DFT results

compound  case  theory  remark  distance from the attacked Si to the molecule's O [Å]
hydrogenated amorphous silicon carbide (SiC:H) with 42% H (modelled as Si40C44H60)  reaction Si-CH3 + CH3OH → Si-OCH3 + CH4 of one molecule with one Si-CH3 bond, at one 1.85 Å bond picked for a low transition state, with the attacked Si bonded to 4 C, and the leaving C to 3 H and 1 Si at angles of 105°, 111° and 116° to the bond, in the product  r²SCAN+rVV10  the glass is a bond-switching model  1.66